Calculated properties

Ca11Mn2N10 (Cm, no. 8)
functional: r²SCAN
distance between the nearest manganese and nitrogen atoms: 1.66 Å
distance between the nearest calcium and nitrogen atoms: 2.30 Å

C11H22N2S4 (P2_1, no. 4)
functional: r2SCAN+rVV10
distance between the nearest carbon and hydrogen atoms: 1.09 Å
distance between the nearest carbon and nitrogen atoms: 1.34 Å
distance between the nearest carbon and sulfur atoms: 1.67 Å